Crystal & Space group & System & Theory & Remark & Result \\
\hline
Co$_4$CuAl$_5$ & R$\bar{3}$m, rhombohedral & +1% (0001) biaxial strain & r²SCAN & - & N(E) within ~0.2 eV of E$_F$ 0.584 states/eV per atom; energy difference ΔE with respect to the unstrained lattice 3.002 meV per atom; half-trace of the in-plane stress tensor (compression negative) 4.091 GPa \\
MnIr$_3$ & I4/mmm, tetragonal & parallel (FM) spin order & PBEsol & - & N(E) within ~0.4 eV of E$_F$ 0.982 states/eV per atom; degree of spin polarisation around E$_F$ 17.70 %; maximum spin magnetic moment on a single atom 2.269 μB \\
Sr$_2$NiO$_4$ & I4/mmm, tetragonal & collinear AFM, moments changing sign from one (110) plane to the next & r²SCAN & - & theoretical band-gap energy 0.00 eV \\
MgWN$_2$ & P6$_3$/mmc, hexagonal & +1% (0001) biaxial strain & r²SCAN & - & cell volume per atom 9.9 Å³ per atom \\
Sc$_4$TiSe$_3$ & Cmmm, orthorhombic & - & r²SCAN & not the ground state & magnetization M 0.44 Bohr magnetons per atom \\
Co$_2$Rh$_3$Pt$_2$ & C2/m, monoclinic & - & PET-OMat-S (machine-learned potential) & - & lowest zone-center optical phonon frequency (negative if imaginary) 108.1 cm⁻¹ \\
TlGaCl$_6$ & C2, monoclinic & - & GW (G₀W₀@HSE06) & - & strong-absorption onset (α = 10 μm⁻¹) 5.210 eV; reflectance R at λ = 589 nm 9.092 %; n(589 nm) 1.863; extinction coefficient κ (λ = 589 nm) 0.000; n(193 nm) 2.080; extinction coefficient κ (λ = 193 nm) 0.452 \\
spinel Ni$_2$GeO$_4$ & - & under an applied pressure of 7.5 GPa & mBEEF & - & magnetization M 0.57 Bohr magnetons per atom \\